1. the reaction Mo((CH3)3CN)2(N(CH3)2)2(g) + 6 H2O2(g) → Mo(s) + 12 CO(g) + 21 H2(g) + 2 N2(g): ωB97M-V with measured sublimation enthalpies (remark: this method missed its lab check) ΔH(298 K) of reaction -3.94 eV
2. reaction Ru(EtCp)2(g) + 14 NH3(g) → Ru(s) + 14 HCN(g) + 23 H2(g): ωB97M-V with measured sublimation enthalpies (remark: this method missed its lab check) ΔH(298 K) of reaction 26.39 eV
3. the reaction Ni(CH2CHCH2)2(g) + 2/3 Si3H8(g) → NiSi2(s) + 3 C2H2(g) + 14/3 H2(g): ωB97M(2) with measured sublimation enthalpies and rev-vdW-DF2's formation energy of the solid (remark: the same calculation in ωB97M-V missed its lab check) ΔH(298 K) of reaction 4.79 eV
4. the reaction IrCp(CO)2(g) + 1/2 H2(g) → Ir(s) + CpH(g) + 2 CO(g): ωB97M-V with measured sublimation enthalpies (remark: this method missed its lab check) ΔH(298 K) of reaction 0.71 eV
5. reaction CoCp(CO)2(g) + 4 SiH3Cl(g) → CoSi2(s) + 2 SiCl2(g) + 5/2 C2H2(g) + 2 CO(g) + 6 H2(g): ωB97M-V with measured sublimation enthalpies and rev-vdW-DF2's formation energy of the solid (remark: this method missed its lab check) ΔH(298 K) of reaction 5.69 eV
6. reaction Rh(CH2CHCH2)3(g) + 3/4 CH3CH2OH(g) → Rh(s) + 3 CH3CHCH2(g) + 3/4 CH2CO(g): CCSD(T) with measured sublimation enthalpies ΔH(298 K) of reaction -0.46 eV
7. reaction Cu(P(CH3)3)(acac)(g) + 3 Al(C2H5)3(g) → CuAl2(s) + Al(C2H5)2(acac)(g) + P(CH3)3(g) + 7 C2H4(g) + 7/2 H2(g), acac: acetylacetonate: ωB97M-V with measured sublimation enthalpies and rev-vdW-DF2's formation energy of the solid (remark: this method missed its lab check) ΔH(298 K) of reaction 2.98 eV
8. reaction Sc(N(CH3)2)3(g) + 3 Al(CH3)3(g) + 3 H2(g) → Al3Sc(s) + 3 HCN(g) + 12 CH4(g): ωB97M(2) with measured sublimation enthalpies and rev-vdW-DF2's formation energy of the solid (remark: the same calculation in ωB97M-V missed its lab check) ΔH(298 K) of reaction -3.80 eV